DFT results

bare (0001) surface of α-Al2O3, band of the symmetric C-H stretch of CH3 bonded to Si (2 modes per cell) at the reacting site after the step SiMe2(NMe2)2 → SiMe2(NMe2)* + NMe2*, in-plane cell area of 1.4 nm² by r2SCAN+rVV10 (remark: not checked against measurements; other bonds also changed, which the equation doesn't show; the product may have lower forms) → infrared intensity (per cell, field normal to the surface) 11 km/mol
β-Si3N4(0001) with 6.0 NH2 and 6.0 NH per nm², band of the antisymmetric Si-N stretch of NH bonded to two Si (one mode per cell) at the reacting site before the step Ru(chd)(CO)3 → Ru(chd)(CO)2* + CO (chd = 1,3-cyclohexadiene), 1.5 nm² cell by rev-vdW-DF2 → mean length of the stretching bonds 1.718 Å
Ag (space group Fm-3m), Nb on Ag's site next to a vacancy of Ag, in the lowest form on its migration path by RPBE (remark: a rival form or path lies close; the same calculation in PBEsol missed its lab check) → relaxation volume -3.3 Å³
a-InZnO (In:Zn = 5:1), O atom (bonded to 3 In and 1 Zn; 3.57 Å from the defect) at an O vacancy (charge +2; the missing O was bonded to 2 In and 1 Zn; nearest metals Zn at 2.3 Å, In at 2.3 Å, In at 2.5 Å, Zn at 3.0 Å and Zn at 3.1 Å) by HSE06 on r2SCAN geometries (remark: such values missed their lab check; a learned potential made the glass; the sign means little, as η is near 1) → quadrupole coupling C_Q of ¹⁷O 3.25 MHz